First-principles data

At the HSE level, MgV2HfO6 (R3) (remark: doubtful) shows a computed widest gap near the Fermi level of 2.329 eV. At the r2SCAN+D3(BJ) level, a neutral missing oxygen atom (site 2 of 2) in CuP$_{2}$O$_{4}$H$_{4}$ (P2$_{1}$/c) (44 atoms/cell) shows a net spin moment of the cell of 4 μB and a largest spin moment on one atom of 0.730 μB. At the GGA-PBEsol level, Hf$_{5}$VRu$_{4}$ (110) (P4/mmm) (film thickness 4.5 Å) (remark: not the ground state; doubtful) shows a surface energy of 2.21 J/m². At the GGA-PBEsol level, a neutral missing iron atom in YFe$_{4}$Ni$_{8}$ (C2/m) (26 atoms/cell) (remark: doubtful: it relaxed to a cell whose proportions differ from the given one's by over 8%) shows a density of states within about 0.4 eV of the Fermi level of 1.088 states/eV per atom, a spin polarisation near the Fermi level of -49.45 %, a net spin moment of the cell of 25.22 μB and a largest spin moment on one atom of 2.629 μB. At the SCAN+rVV10 level, the (110) surface of Ag9Cu (P4/m) (18.0 Å film) (remark: doubtful: it includes the strain energy of another functional's geometry) shows a surface energy of 1.41 J/m². According to r²SCAN, a neutral gold-on-vanadium antisite in VAu (P4/nmm) (32 atoms/cell) has a mean outward shift of the defect site's first shell of neighbours of 0.085 Å and a largest shift of a host atom of 0.118 Å. According to GGA-PBEsol, CaMnIn$_{4}$S$_{8}$ (R3m) (remark: not the ground state) has a density of states within about 0.4 eV of the Fermi level of 0.141 states/eV per atom, a spin polarisation near the Fermi level of 71.09 % and a largest spin moment on one atom of 4.178 μB. According to MS-PBEl, Li$_{2}$ZnSi (P6$_{3}$/mmc) has a computed band gap of 0.00 eV. At the r2SCAN+D3(BJ) level, Zn$_{7}$Al (Fm-3m) shows a density of states within about 0.4 eV of the Fermi level of 0.291 states/eV per atom. At the r²SCAN level, oxygen substituting for carbon (site 4 of 5) in Ta$_{5}$TiC$_{5}$Si (Cm) (O doping level: 6.67%) shows a density of states within about 0.4 eV of the Fermi level of 0.350 states/eV per atom. According to GGA-PBEsol, Mg$_{3}$Sc$_{3}$Rh$_{2}$ (P-62m) has a density of states within about 0.4 eV of the Fermi level of 0.740 states/eV per atom. At the GGA-PBEsol level, a (10-10) film of Sc$_{3}$RhAl$_{3}$Sn$_{2}$ (thickness t ≈ 12 Å (ordered-cell indices), Lu substitution at the outermost Sc sites) shows a density of states within about 0.2 eV of the Fermi level of 0.532 states/eV per atom. According to TPSSh, titanium substituting for rhodium in CuRhSnSe$_{4}$ (Imma) (1-in-4 replacement) has a computed gap between filled and empty levels of 0.000 eV. According to r²SCAN, the (10-11) surface of MnFe6Ge6 (P6/mmm) (7.5 Å film) has a density of states within about 0.2 eV of the Fermi level of 0.445 states/eV per atom, a spin polarisation near the Fermi level of -34.85 % and a largest spin moment on one atom of 3.950 μB. At the LDA level, chlorine substituting for carbon (site 2 of 5) in SiC (P3m1) (1-in-20 replacement) (remark: doubtful: it includes the strain energy of another functional's geometry) shows a substitution energy of 3.75 eV. At the HSEsol level, SrCoSi (100) (P4/nmm) (film thickness 9.7 Å) shows a work function of 3.16 eV. At the r²SCAN level, tellurium substituting for sulfur (site 2 of 4) in a sheet of TaMo$_{3}$S$_{4}$Se$_{4}$ (1-in-12 replacement) shows a substitution energy of 1.17 eV. At the GGA-PBEsol level, platinum substituting for cobalt in MgLaCoAl$_{2}$ (P4/mmm) (1-in-8 replacement) shows a substitution energy of -0.91 eV. According to optB88-vdW, aluminum substituting for palladium in PdF$_{2}$ (Pa-3) (1-in-8 replacement) has a density of states within about 0.4 eV of the Fermi level of 0.794 states/eV per atom. According to vdW-DF3-opt2, selenium substituting for indium in delafossite AgInO$_{2}$ (1-in-7 replacement) (remark: doubtful: it includes the strain energy of another functional's geometry) has a substitution energy of 4.06 eV. At the HSE level, a neutral Sr vacancy in SrCuCrS3 (P21/m) (24-atom cell, from the pure elements) (remark: doubtful: it includes the strain energy of another functional's geometry) shows a formation energy of 5.56 eV. According to LDA, Si substituting for Ga (next to 4 Ir) in Ir2RhGa6 (P-3m1) (1 in 24) has a density of states within about 0.4 eV of the Fermi level of 0.430 states/eV per atom. At the HISS level, Ba$_{6}$Au$_{2}$Al (100) (Fmmm) (film thickness 11.4 Å) shows a computed band gap of 0.00 eV. At the GGA-PBEsol level, Hf substituting for Mo (next to 1 Mo, 3 Ta and 4 W) in Ta2W3Mo4 (P-3m1) (1 in 16) shows a substitution energy of 0.40 eV. According to r2SCAN+SOC, the (010) surface of TiV2WN2 (Imm2) (6.3 Å film) has a work function of 3.88 eV. According to HSE, P substituting for S (site 1 of 3) in Zn2SSe (Cm) (1 in 9) (remark: doubtful: it includes the strain energy of another functional's geometry) has a substitution energy of 2.83 eV. At the HISS level, a sheet of SnGeIn$_{4}$Te$_{8}$ (C2/m) (1 monolayer) (remark: doubtful: the cells may differ in a second way, such as a distortion that only some of them made, so their differences needn't come from the stated change) shows a computed band gap of 0.00 eV. According to r²SCAN, bromine substituting for sulfur in Ag$_{2}$HgSiS$_{2}$Se$_{2}$ (C2) (1-in-8 replacement) has a lattice constant a of 12.84 Å, a lattice constant b of 5.870 Å, a lattice constant c of 5.871 Å, a mean distance from the doped site to its nearest neighbour of 2.306 Å and a change in volume per atom of 3.429 %. At the TPSS level, a neutral phosphorus-on-indium antisite (site 1 of 2) in In$_{2}$Ga$_{2}$Al$_{3}$P$_{7}$ (P1) (28-atom supercell, elemental reference states) (remark: doubtful: it includes the strain energy of another functional's geometry) shows a formation energy of 2.09 eV. At the HSE level, the (311) surface of fluorite-type PtSn2 (Fm-3m) (9.7 Å film) shows a computed band gap of 0.00 eV. According to HSE, CsMoO$_{3}$ (110) (P2$_{1}$/m) (film thickness 8.0 Å) has a magnetic moment of 0.20 μB per atom. According to HSE, tin substituting for germanium in GdNiAl$_{4}$Ge$_{2}$ (R-3m) (1-in-8 replacement) (remark: doubtful: it includes the strain energy of another functional's geometry) has a substitution energy of 0.83 eV.